Computed values

According to LAK, HfZrC2 (P4/mmm, No. 123) (remark: doubtful: it includes the strain energy of another functional's geometry) has a configurational energy (R-3m ordering taken as zero) of 2.666 meV per atom.